According to HSE06 with spin–orbit coupling, holes in HgCdTeS (space group R3m) has a S at carrier concentration 1e+18 cm⁻³ and T = 600 K of 8 μV/K, a S at carrier concentration 1e+19 cm⁻³ and T = 600 K of 159 μV/K and a S at carrier concentration 1e+20 cm⁻³ and T = 600 K of 108 μV/K.
At the r2SCAN with spin–orbit coupling level, ScAl3C3 (space group P6_3/mmc) (remark: The undoped crystal's own electrons and holes change the coefficient by 10 μV/K or more up to 10¹⁹ per cm³ at 600 K and up to 10²⁰ at 900 K, and the second set's often at heavier doping and lower temperature too. Those values, of which some even have their sign reversed, hang on the gap, and on giving electrons and holes the same relaxation time. r2SCAN usually makes a gap too narrow. HSE06 gives these bands a gap of 0.74 eV) shows an intrinsic thermopower at 300 K of -15 μV/K and an intrinsic thermopower at 900 K of -49 μV/K.
At the r²SCAN level, La3Si6N11 (space group P4bm) shows an upper limit of the energy barrier to polarisation reversal of 290 meV/atom, an upper limit on the depth of the polar energy well of 290 meV/atom and an upper limit on the intrinsic ferroelectric switching field E_sw of 51.3 MV/cm.
At the r2SCAN+U level, Sr2CrO4 (space group Cmce) shows a Cr–O nearest-neighbor distance of 1.87 angstrom and a Sr–O nearest-neighbor distance of 2.50 angstrom.
According to r2SCAN with HSE06 band edges, a vacant Nb site in beta-BiNbO4 (Wyckoff position 2i (0.26, 0.67, 0.18)) (remark: further charges may be stable) has a classical ΔE_b for nonradiative electron capture at charge -1 of 0.17 eV and a peak photon energy emitted if electron capture by the -1 charge state is radiative of 0.93 eV.
According to r²SCAN, CsAlSiO4 (space group Pna21) (at 300 K) has a lattice thermal conductivity along the a axis of 1.1 W/m·K, a lattice thermal conductivity κ_l in the b direction of 2.8 W/m·K and a lattice thermal conductivity κ_l in the c direction of 2.9 W/m·K.
According to r²SCAN, a HfMo2 contact on InGaP2(110) has an areal energy density of the interface of 0.36 J/m^2.
According to r²SCAN, Au2InAl2 (space group P6_3/mmc) has an electric field gradient V_zz at Au of -10.7 ×10²¹ V/m², an asymmetry parameter of the electric field gradient at Au of 0.00, a magnitude of e²qQ/h at the Au site of 142 MHz and a highest Au NQR frequency of 70.8 MHz.
At the HSE level, a vacant Mg site in Mg6ZrO8 (space group Fm-3m) (remark: The perfect crystal gains by a distortion that a defect or a carrier set off in another calculation, so it is probably unstable at 0 K, and these numbers are for the undistorted form) shows a (+1/+2) CTL above the VBM of 0.44 eV.
At the r2SCAN+U level, NiPtIrO6 (space group P-31c) shows an electric field gradient V_zz at Ni of 0.21 ×10²¹ V/m², a magnitude of e²qQ/h at the Ni site of 0.826 MHz, a highest Ni NQR frequency of 0.413 MHz, an electric field gradient V_zz at Ir of 7.37 ×10²¹ V/m² and an asymmetry parameter of the electric field gradient at Ir of 0.00.
According to r2SCAN with spin–orbit coupling, K3BP2 (space group C2/c) has a S_undoped(900 K) with DOS scattering of -950 μV/K.
According to r²SCAN, Sc2PtSn2 (space group C2/m) has an electric field gradient V_zz at Pt of -8.15 ×10²¹ V/m² and an asymmetry parameter of the electric field gradient at Pt of 0.89.